Simulation summary

An ordered monolayer of the phosphonic acid C6H7O3P (R-PO(OH)2 → RPO3* + H2, R = phenyl) on pristine (100) facet of Cu was studied in optB88-vdW on rev-vdW-DF2 geometries (remark: this kind of calculation missed its lab check), where its packing density with the lowest energy per molecule (out of 3.94, 4.51 and 5.26) equals 3.94 molecules/nm². Within optB88-vdW on rev-vdW-DF2 geometries, an ordered monolayer of the phosphonic acid C8H19O3P (R-PO(OH)2 → RPO3H* + H*, R = octyl, H* on a surface anion) on clean monoclinic HfO2(001) (remark: this kind of calculation missed its lab check; at one density or more, protons moved, so the layer isn't quite the equation's product; at one density or more, includes a rearrangement of the surface) is found to have a packing density with the lowest energy per molecule (out of 2.53 and 3.79) of 2.53 molecules/nm².